DFT results

[LDA] intermetallic Ti₂TaSn (space group P4₂/mmc): DOS near E_F (about ±0.4 eV) = 1.418 states/eV per atom
[TASK] intermetallic Ti₅In₂Bi (space group I4/mmm): DOS near E_F (about ±0.4 eV) = 0.745 states/eV per atom
[HSE06] (1 1 0) half-Heusler ScNiBi surface (space group F4̄3m), 4.4 Å film: electron affinity χ = 3.18 eV
[rVV10] HfPt₃Se₅Te₃ (space group P3m1), Sb-for-Se substitution (site 4 of 5), 1 in 15: ΔE_sub = 0.03 eV
[PET-OMAD-S (machine-learned potential)] intermetallic Mg₄La₂IrRh (space group Amm2): isotropic shear modulus μ (Hill approximation) = 24.46 GPa, VRH-averaged elastic modulus E = 64.57 GPa, isotropic Poisson ratio (VRH) = 0.320, longitudinal wave velocity of the polycrystalline aggregate = 3.857 km/s, S-wave velocity of the polycrystalline material = 1.984 km/s, Debye characteristic temperature from elastic data = 234.7 K
[HSE06+D3] Zr₂TiS₄Se₂ (space group Cm): average distance between Zr and its 6 nearest neighbours = 2.596 Å
[r²SCAN] Pr₂O₂Te (space group I4/mmm): largest atomic spin magnetic moment = 1.892 Bohr magnetons
[vdW-DF-cx] (1 1 0) intermetallic Ti₃Ru₂ surface (space group P4/mmm), 6.5 Å film: DOS near E_F (about ±0.2 eV) = 0.944 states/eV per atom